{"formula": "NbMoSe₃Te", "sg": "P3m1", "case": "-0.8% isotropic strain within the (0001) plane", "xc": "PBE+D3(BJ)", "electronic DOS in a window of about ±0.2 eV centered on the Fermi energy [states/eV per atom]": 0.739, "E_strained − E_unstrained [meV/atom]": 1.973, "mean in-plane stress (negative in compression) [GPa]": -1.375}
{"formula": "Tl₄O₃", "case": "free-standing 2D crystal, strained +2% along both in-plane axes", "xc": "GGA-PBEsol", "⟨dNN⟩ [Å]": 2.345, "thickness d from the bottommost to the topmost atom [Å]": 7.409, "minimum first-shell distance around O [Å]": 2.206, "maximum distance from O to its first-shell neighbors [Å]": 2.817}
{"formula": "Sn₂CGe", "sg": "P4̄m2", "xc": "MACE-MPA-0 (machine-learned potential)", "bulk modulus B0 [GPa]": 78}
{"formula": "In₄PN₃", "sg": "P4̄3m", "xc": "LDA", "bulk modulus B0 [GPa]": 118}
{"formula": "ordered CdTe₀.₂₅Se₀.₇₅", "sg": "P4̄3m", "case": "lattice parameters set to Hg₄TeSe₃ values", "xc": "PBEsol+D3", "frequency of the lowest Γ-point optical mode (negative values denote imaginary frequencies) [cm^-1]": 29.56}
{"formula": "Cd₂NiH₄", "sg": "Cmmm", "case": "lattice parameters set to Mg₂NiH₄ values", "xc": "GGA-PBE", "electronic DOS in a window of about ±0.4 eV centered on the Fermi energy [states/eV per atom]": 0.114}
{"formula": "CdZnSeTe", "sg": "Pm", "case": "-1% isotropic strain within the (001) plane", "xc": "PET-MAD-S 1.6+D3(BJ) (machine-learned potential)", "E_strained − E_unstrained [meV/atom]": 1.339, "mean in-plane stress (negative in compression) [GPa]": -0.771}
{"formula": "platinum disulfide", "case": "free-standing 2D crystal", "xc": "GGA-PBE", "remark": "doubtful", "direction-averaged hole mass mh (harmonic mean) [m0]": 0.811}
{"formula": "CdNiO2", "sg": "R-3m", "xc": "GGA-PBE", "magnetization M [μ_B/atom]": 0.5}
{"formula": "WSSe", "case": "free-standing 2D crystal, strained -1.2% along both in-plane axes", "xc": "GGA-PBEsol", "E_strained − E_unstrained [meV/atom]": 4.793, "average in-plane stress (tensile positive) [N/m]": -2.124}
{"formula": "FeCo₃", "sg": "P4/mmm", "xc": "GGA-PBEsol", "volume per atom [Å³ per atom]": 11}
{"formula": "SnGeO₃", "sg": "C2/m", "case": "+1.5% isotropic strain within the (001) plane", "xc": "vdW-DF-cx", "calculated band gap [eV]": 0.7}